Computed values

crystal & method & remark & Zr-F distance in the transition state (breaking bond) [Å] & F-H distance in the transition state (forming bond) [Å] & magnitude of the transition state's imaginary frequency (rigid slab) [cm-1] & net Bader charge on the adsorbate in the transition state [e] & zero-point correction to the forward barrier [eV] \\
\hline
ZrF2* + H* → ZrF* + HF* on the Si-terminated (021) surface of ZrSi2, indexed with axes c < a < b & rev-vdW-DF2 & the saddle is only one stage's, and another may be higher; DFT didn't follow the whole path & 3.34 & 0.94 & 46 & 0.84 & 0.04 \\